MnPd3Cu4(110) (Im-3m) by r²SCAN -> surface energy per unit area 1.57 J m-2
Sc5S3(102) (Pnma) by r²SCAN -> surface energy per unit area 0.95 J m-2
TaVC2(10-14) (R-3m) by r²SCAN -> surface energy per unit area 1.52 J m-2
zinc gallate(11-20) (R-3) by r²SCAN -> surface energy per unit area 1.18 J m-2
Zn2AlO2N(010) (Pca2_1) by r²SCAN -> surface energy per unit area 1.16 J m-2
3R-LaCuO2(01-12) by r²SCAN -> surface energy per unit area 0.60 J m-2
Hf3CN2(103) (Immm) by r²SCAN -> surface energy per unit area 1.79 J m-2
CuGa2Te4(112) (I-42m) by r²SCAN -> surface energy per unit area 0.30 J m-2
Li2ReBr6(111) (C2/m) by r²SCAN+rVV10 -> surface energy per unit area 0.21 J m-2
Zr5Sb3S(10-12) (P6_3/mcm) by GGA-PBEsol -> surface energy per unit area 1.33 J m-2
HfNb2Re(100) (Fm-3m) by r²SCAN -> surface energy per unit area 2.57 J m-2
Ca7Au3(001) (Pbca) by r²SCAN -> surface energy per unit area 0.63 J m-2